Calculated properties

cubic Ni3Ge(111) deposited on palmierite-type Sr3V2O8(0001) | r2SCAN+rVV10 (remark: this method failed a lab check: work of separation) | work of separation: 0.63 J/m²
Ama2 Sr2SnS4(100) on R-3 Zn2SiO4(11-20) | r2SCAN+rVV10 | work of separation: 0.89 J/m² | shortest distance across: 2.30 Å | interface dipole: -1.82 eV
Pm-3m ScAl3(100) on I-42m Cu2ZnSiTe4(001) | r2SCAN+rVV10 with HSE06 band edges (remark: this method failed a lab check: a barrier's change between two metals on one substrate) | electron barrier: 0.16 eV | hole barrier: 0.72 eV
tetragonal Ba3In2O6(001) deposited on cubic Ge(100) | r2SCAN+rVV10 with HSE06 band edges | valence offset (film less substrate): -2.83 eV | conduction offset (film less substrate): -1.38 eV
interface between Rh and Ge(110) | r2SCAN with HSE06 band edges | electron barrier: 0.70 eV | hole barrier: -0.05 eV; vs expt.: Rh on Ge: Schottky barrier for electrons 0.4 eV (300 K, n-type)
crystalline Ag3Ti gate on a-HfO2 | r2SCAN meta-GGA (remark: a learned potential made the glass; this method failed its lab check) | effective work function: 3.786 eV
antiperovskite Ti3InN(100) deposited on γ-AgI(100) | r2SCAN+rVV10 | shortest distance across: 2.72 Å | interface dipole: -0.78 eV
interface between NbB2 and O-terminated diamond(001) | r2SCAN with HSE06 band edges (remark: this method failed its lab check) | electron barrier: 3.58 eV | hole barrier: 1.72 eV